Calculated properties

r2SCAN+rVV10 gives GeLa2NSr (space group #123) a R(450 nm) of 45 %, a R(550 nm) of 38 %, a R(633 nm) of 39 % and a R(650 nm) of 38 %.
r2SCAN gives AcAgOS (space group #129) an effective hole mass parallel to the ab plane of 0.72 m₀ and a hole mass parallel to the c-axis of 1.8 m₀.